Simulation summary

* Mg2STe (space group P3m1), +1.5% biaxial strain in the (0001) plane: DFT-PBEsol (remark: without LO-TO splitting) highest optical phonon frequency at Γ 339 1/cm